ωB97M-V//ωB97X-D3(BJ) run on gaseous AlCl(OH2), name: aquachloroaluminium finished: proportion of Al 3p character in the extra electron's orbital at the fragmented anion geometry = 91 %, proportion of Cl 3p character in the extra electron's orbital at the fragmented anion geometry = 4 %, root-mean-square (RMS) radius of the attached electron's orbital in the fragmented anion = 2.7 Å
ωB97M-V//ωB97X-D3(BJ) run on gaseous AlH(OH2), name: aquahydridoaluminium finished: proportion of Al 3p character in the extra electron's orbital at the fragmented anion geometry = 97 %, root-mean-square (RMS) radius of the attached electron's orbital in the fragmented anion = 2.8 Å